First-principles data

r2SCAN on HSE06 geometries gives Cu on Mg's site in MgO in Fm-3m (charge +1, spin 1, about Oh symmetry, nucleus: Cu with 6 O at 2.03 Å, part of the defect and with the most spin) a ∫(ρ↑ − ρ↓) dV over the atom's Voronoi cell of 0.969 electrons.

r2SCAN on HSE06 geometries gives the B_{Ga}-Li_{Ga} complex in wurtzite GaN (charge -1, spin 1/2, about C1 symmetry, nucleus: Ga with 4 N at 1.94 to 2.00 Å, 3.27 Å from the atom with the most spin) a ∫(ρ↑ − ρ↓) dV over the atom's Voronoi cell of -0.002 electrons.

r2SCAN on HSE06 geometries predicts that the As_{Si}-Ti_{Si} complex in 4H-SiC (4H polytype, charge 0, spin 1/2, on the hexagonal site of Si and the quasi-cubic site of Si, about Cs symmetry, nucleus: Si with 4 C at 1.83 to 1.90 Å, 3.11 Å from the atom with the most spin, mean of 2 alike) has a ∫(ρ↑ − ρ↓) dV over the atom's Voronoi cell of 0.008 electrons.

r2SCAN on HSE06 geometries gives N on O's site next to a vacancy of O in cubic Y2O3 in Ia-3 (charge 0, spin 1/2, about C1 symmetry, nucleus: Y with 5 O at 2.22 to 2.30 Å, with the most spin) a ∫(ρ↑ − ρ↓) dV over the atom's Voronoi cell of 0.233 electrons.

r2SCAN on HSE06 geometries predicts that the Ta_{Hf}-V_{O} complex in ZrHfO4 in Pc (polar orthorhombic phase, Hf and Zr in alternate (001) planes, charge 0, spin 1/2, on the O site with 2 Hf and 2 Zr at a mean 2.19 Å, about C1 symmetry, nucleus: Zr with 6 O at 2.07 to 2.21 Å, 3.32 Å from the atom with the most spin) has a ∫(ρ↑ − ρ↓) dV over the atom's Voronoi cell of 0.048 electrons.

DFT-HSE06 gives the S_{Si}-Se_{Si} complex in diamond cubic Si in Fd-3m (charge +1, spin 1/2, about C3v symmetry, nucleus: Se with 3 Si at 2.41 Å, part of the defect, 4.19 Å from the atom with the most spin) (remark: probably depends on the cell's size; sensitive to the k-mesh) a ∫(ρ↑ − ρ↓) dV over the atom's Voronoi cell of 0.019 electrons, a spin-up minus spin-down s occupation in the atom's PAW sphere of 0.016 electrons, a p-orbital spin population in the atom's PAW sphere of -0.006 electrons and a d-projected spin magnetization within the atom's PAW sphere of 0.002 electrons.

PBEsol on HSE06 geometries gives the Te_{P}-H_{i} complex in zinc-blende GaP (charge +1, spin 1/2, about Cs symmetry, nucleus: Ga with 4 P at 2.34 to 2.38 Å and 1 H at 2.56 Å, 3.92 Å from the atom with the most spin, mean of 2 alike) (remark: this charge is never the stable one) a ∫(ρ↑ − ρ↓) dV over the atom's Voronoi cell of 0.031 electrons.

DD-PBE0 on HSE06 geometries gives the Cl_{O}-Y_{Zr} complex in monoclinic ZrO2 (charge -1, spin 1/2, on the O site with 3 Zr at a mean 2.09 Å, about C1 symmetry, nucleus: Zr with 7 O at 2.00 to 2.34 Å, 3.29 Å from the atom with the most spin) a ∫(ρ↑ − ρ↓) dV over the atom's Voronoi cell of 0.018 electrons.

DFT-HSE06 predicts that the Al_{Hf}-Li_{i} complex in monoclinic HfO2 (charge +1, spin 1/2, about C1 symmetry, nucleus: Hf with 7 O at 2.05 to 2.23 Å, 2.2 Å from the atom with the most spin) has a ∫(ρ↑ − ρ↓) dV over the atom's Voronoi cell of -0.016 electrons, a spin-up minus spin-down s occupation in the atom's PAW sphere of -0.001 electrons, a p-orbital spin population in the atom's PAW sphere of -0.001 electrons and a d-projected spin magnetization within the atom's PAW sphere of -0.016 electrons.

r2SCAN on HSE06 geometries predicts that the Be_{C}-N_{C} complex in diamond (C) (charge 0, spin 1/2, about Cs symmetry, nucleus: C with 4 C at 1.53 to 1.55 Å, 4.01 Å from the atom with the most spin, mean of 2 alike) has a ∫(ρ↑ − ρ↓) dV over the atom's Voronoi cell of 0.023 electrons.

r2SCAN on HSE06 geometries predicts that the Ta_{Si} defect in zinc-blende SiGe in F-43m (an ordered alloy, charge -1, spin 1, about Td symmetry, nucleus: Si with 4 Ge at 2.40 Å, 6.8 Å from the atom with the most spin, mean of 12 alike) has a ∫(ρ↑ − ρ↓) dV over the atom's Voronoi cell of 0.001 electrons.

r2SCAN on HSE06 geometries predicts that the Mg_{In}-P_{In} complex in cubic InP in F-43m (charge 0, spin 1/2, about C1 symmetry, nucleus: In with 4 P at 2.54 to 2.61 Å, 6.43 Å from the atom with the most spin) has a ∫(ρ↑ − ρ↓) dV over the atom's Voronoi cell of 0.016 electrons.